Computed values

formula & system & theory & result \\
\hline
single Zr atom on S-deficient freestanding monolayer 1T-PtS2, one S atom removed from the top surface & at the transition state for passing through & r2SCAN+rVV10 & distortion energy of the sheet 1.55 eV \\
one V atom on a free-standing 1H-MoTe2 sheet with an O impurity on one Te site of the upper surface & at the transition state for passing through & r2SCAN+rVV10 & distortion energy of the sheet 2.76 eV \\
free-standing monolayer h-BN with a four-atom hole (one N and its three neighbours) whose 6 rim atoms are O-substituted, plus one adsorbed Cd atom & at the transition state for passing through & r2SCAN+rVV10 & distortion energy of the sheet 0.25 eV \\
single Sr atom on free-standing monolayer 1H-WS2 with a V_WS3 vacancy complex (one W and three neighbouring S, cut from the upper face) & at the transition state for passing through & r2SCAN+rVV10 & distortion energy of the sheet 2.39 eV \\
one He atom on free-standing graphene with a trivacancy & at the transition state for passing through & r2SCAN+rVV10 & strain energy of the sheet 0.13 eV \\